With PBEsol, we obtain for ordered InP0.6As0.4 (space group R3m, no. 160) (uniaxial strain ε = +1.5% along [0001]) a lattice constant a of 4.202 Å, a lattice constant c of 52.42 Å, a density of 5.075 g/cm³, a mean distance to the nearest neighbour of 2.580 Å, a shortest distance from P to its first shell of neighbours of 2.564 Å and a longest distance from P to its first shell of neighbours of 2.571 Å. Calculations on Cd2Sn3O8 (space group C2/m) (on the lattice of Zn2Sn3O8) with PBEsol yield a mean distance to the nearest neighbour of 2.042 Å and a mean distance from the Cd site to its 5 nearest neighbours of 2.197 Å. With MACE-MPA-0 (machine-learned potential), we obtain for TiSiO4 (space group P2) an energy of formation of -3.05 eV/atom. Calculations on intermetallic La2Ag4ZnGa (space group R-3m, no. 166) with PBE yield an energy of formation of -0.24 eV/atom.